Computed values

[HISS] O vacancy near where SiO2 meets the (11-20) face of 4H-SiC, 0.6 Å from interface 1 in a-SiO2, coordinated by 2 Si (remark: one site in one model; the same calculation in HSE06 missed its lab check): Fermi level above the 4H-SiC VBM at which charge states +2 and +1 have equal formation energy = 0.33 eV, Fermi level above the 4H-SiC VBM at which charge states +1 and 0 have equal formation energy = 0.33 eV